crystal & case & theory & remark & result \\
\hline
bare W(110) & reaction Hf(MeCp)2Me(OMe) → Hf(MeCp)2(OMe)* + Me* (Hf(MeCp)2Me(OMe) = methoxo(methyl)bis(methylcyclopentadienyl)hafnium) at a full inhibitor layer of acetic acid (bound by AcOH → C2H3O2* + ½ H2; 7.4 per nm²), less one molecule per cell,, 1.48 nm² cell, gas at 10 Pa & transition-state theory on optB88-vdW//r2SCAN+rVV10 & not checked against measurements; from a constrained structure, not a true saddle; the final products' energy is unknown; the inhibitors move aside, over an unknown barrier; with estimated vibrations & log10 of the net rate per site in s⁻¹, ignoring competing reactions (150 °C) -45.5; log10 of the net rate per site in s⁻¹, ignoring competing reactions (250 °C) -37.8; log10 of the net rate per site in s⁻¹, ignoring competing reactions (350 °C) -32.5 \\
amorphous Ta2O5 with 4.7 OH per nm² & reaction MoCl5 → MoCl4* + Cl* at a full inhibitor layer of ethanol (bound by EtOH + OH* → C2H5O* + H2O; 4.7 per nm²), 1.27 nm² cell, gas at 10 Pa & transition-state theory on optB88-vdW//r2SCAN+rVV10 & not checked against measurements; an unconfirmed saddle; in the adsorbed product the ligand only bridges to the surface; one patch of a glass that a learned potential made; the product can fall back, so it assumes a further step that takes 1 s; the slab has a lower form; with estimated vibrations & log10 of the net rate per site in s⁻¹, ignoring competing reactions (250 °C) -11.9; log10 of the net rate per site in s⁻¹, ignoring competing reactions (400 °C) -12.2; log10 of the net rate per site in s⁻¹, ignoring competing reactions (550 °C) -12.3 \\